elementary step Si(CH$_{3}$)$_{2}$(OC(CH$_{3}$)(CHC(CH$_{3}$)(O)))* → Si(CH$_{3}$)$_{2}$* + acac* over Pt(111), acac: acetylacetonate; rev-vdW-DF2; d$_{TS}$(O-Si), breaking bond 2.33 Å; magnitude of the TS imaginary frequency with the slab atoms held fixed 84 1/cm; transition-state net Bader charge of the adsorbate 0.88 e; ZPVE correction to the forward barrier height -0.06 eV
adsorbed SiI$_{3}$OH splitting into adsorbed SiI$_{3}$ and OH on tetragonal MoSi$_{2}$(110) with Mo/Si termination; rev-vdW-DF2; d$_{TS}$(O-Si), breaking bond 3.42 Å; magnitude of the TS imaginary frequency with the slab atoms held fixed 39 1/cm; transition-state net Bader charge of the adsorbate -0.94 e; ZPVE correction to the forward barrier height -0.04 eV